According to DFT-r2SCAN, Nb2FeSi3 in #194 has an electrons per atom (filled shells, Nb 4d) of 4.5, a band centre from the Fermi level (filled shells, Nb 4d) of -2.83 eV, an electrons per atom (filled shells, Fe 3d) of 7.1, a band centre from the Fermi level (filled shells, Fe 3d) of -2.01 eV, an electrons per atom (filled shells, Si 3p) of 2.8 and a band centre from the Fermi level (filled shells, Si 3p) of -5.25 eV.
According to DFT-r2SCAN, La4COS2 in P2/m has an electrons per atom (filled shells, La 5d) of 1.7, a band centre from the Fermi level (filled shells, La 5d) of -2.77 eV, an electrons per atom (filled shells, La 4f) of 0.2, a band centre from the Fermi level (filled shells, La 4f) of -2.47 eV, an electrons per atom (filled shells, C 2p) of 3.1 and a band centre from the Fermi level (filled shells, C 2p) of -1.54 eV.
According to DFT-r2SCAN, Ba3InAlSi2 in #44 has an electrons per atom (filled shells, Ba 5p) of 6.0, a band centre from the Fermi level (filled shells, Ba 5p) of -13.96 eV, an electrons per atom (filled shells, In 5s) of 1.2, a band centre from the Fermi level (filled shells, In 5s) of -5.87 eV, an electrons per atom (filled shells, In 5p) of 2.6 and a band centre from the Fermi level (filled shells, In 5p) of -2.42 eV.
At the DFT-r2SCAN level, NaNb3O8 in Ibam shows an electrons per atom (filled shells, Nb 4d) of 2.5, a band centre from the valence band top (filled shells, Nb 4d) of -3.75 eV, an electrons per atom (filled shells, O 2p) of 4.9 and a band centre from the valence band top (filled shells, O 2p) of -2.42 eV.
According to DFT-r2SCAN, Tl2Au4S3 in #59 has an electrons per atom (filled shells, Tl 6s) of 1.9, a band centre from the valence band top (filled shells, Tl 6s) of -4.71 eV, an electrons per atom (filled shells, Tl 6p) of 1.1, an electrons per atom (filled shells, Au 5d) of 9.5, a band centre from the valence band top (filled shells, Au 5d) of -3.51 eV and an electrons per atom (filled shells, S 3p) of 4.6.
At the DFT-r2SCAN level, Zr4RuCu3 in P4/mmm shows an electrons per atom (filled shells, Zr 4d) of 3.2, a band centre from the Fermi level (filled shells, Zr 4d) of -2.20 eV, an electrons per atom (filled shells, Ru 4d) of 7.4, a band centre from the Fermi level (filled shells, Ru 4d) of -2.70 eV, an electrons per atom (filled shells, Cu 3d) of 9.6 and a band centre from the Fermi level (filled shells, Cu 3d) of -3.39 eV.
At the DFT-r2SCAN level, Ta2MnPd8 in #12 shows an electrons per atom (filled shells, Ta 5d) of 3.7, a band centre from the Fermi level (filled shells, Ta 5d) of -3.32 eV, an electrons per atom (filled shells, Mn 3d) of 5.4, a band centre from the Fermi level (filled shells, Mn 3d) of -3.24 eV, an electrons per atom (filled shells, Pd 4d) of 9.2 and a band centre from the Fermi level (filled shells, Pd 4d) of -3.37 eV.
According to r2SCAN+rVV10, BaAgPoF in P4/nmm has an electrons per atom (filled shells, Ba 5p) of 6.0, a band centre from the valence band top (filled shells, Ba 5p) of -13.27 eV, an electrons per atom (filled shells, Ag 4d) of 9.9, a band centre from the valence band top (filled shells, Ag 4d) of -4.06 eV, an electrons per atom (filled shells, Po 6p) of 5.0 and a band centre from the valence band top (filled shells, Po 6p) of -2.18 eV.
According to DFT-r2SCAN, Sc2Pd2BiSb in #6 has an electrons per atom (filled shells, Sc 3d) of 1.8, a band centre from the valence band top (filled shells, Sc 3d) of -2.53 eV, an electrons per atom (filled shells, Pd 4d) of 9.3, a band centre from the valence band top (filled shells, Pd 4d) of -4.10 eV, an electrons per atom (filled shells, Bi 6s) of 1.7 and a band centre from the valence band top (filled shells, Bi 6s) of -11.80 eV.
According to DFT-r2SCAN, LaPtAl in Pbcm has an electrons per atom (filled shells, Al 3p) of 2.1 and a band centre from the Fermi level (filled shells, Al 3p) of -3.23 eV.
According to r2SCAN+rVV10, Ra2PuS6 in #137 has an electrons per atom (filled shells, Pu 6d) of 2.5, an electrons per atom (filled shells, Pu 5f) of 5.1, a band centre from the valence band top (filled shells, Pu 5f) of -1.29 eV, an electrons per atom (filled shells, S 3p) of 4.7 and a band centre from the valence band top (filled shells, S 3p) of -2.35 eV.
According to DFT-r2SCAN, Pt7GaGe2Bi2 in #139 has an electrons per atom (filled shells, Bi 6p) of 3.0 and a band centre from the Fermi level (filled shells, Bi 6p) of -3.56 eV.